rhombohedral NbAg3Se3Te [R3m] by DFT (PBEsol) → lowest optical phonon frequency at Γ (imaginary shown as negative) 41.93 cm⁻¹, average high-frequency dielectric constant 6.627, long-wavelength refractive index n∞ averaged over polarisation directions 2.574
KICl [Cm] by DFT (r2SCAN) → calculated bandgap energy 2.07 eV
AgBiF4 [P4/mmm] by DFT (PBEsol) → lowest optical phonon frequency at Γ (imaginary shown as negative) 68.19 cm⁻¹, average high-frequency dielectric constant 3.444, average linear thermal expansion coefficient at 300 K 23.54 ×10⁻⁶ K⁻¹, basal-plane linear expansion coefficient α⊥ at 300 K 20.70 ×10⁻⁶ K⁻¹, αc at 300 K 29.23 ×10⁻⁶ K⁻¹, Grüneisen parameter at 300 K 2.183
hexagonal Ga2Cr [P6/mmm] by DFT (r2SCAN) → density of electronic states g(E) within roughly 0.2 eV on either side of the Fermi level 0.451 states/eV per atom, average band velocity magnitude at EF 5.888 10⁵ m/s, electron spin polarization in an energy window around EF 14.98 %, maximum atom-resolved spin moment 3.544 μB
tetragonal Ga3B4P7 [I-4m2] by hybrid DFT (HSE06) → volume 15.0 A^3/atom
monoclinic Ga3InSe4Te2 [Cm] by evGW@r2SCAN → calculated direct band gap 2.006 eV
orthorhombic Ga3In2P2As3 [Imm2] by DFT (r2SCAN) (remark: without LO-TO splitting) → top zone-centre optical mode 349 cm⁻¹
rhombohedral TaLa2NaO6 [R3] by DFT (r2SCAN) (remark: doubtful) → me* 3.05 m0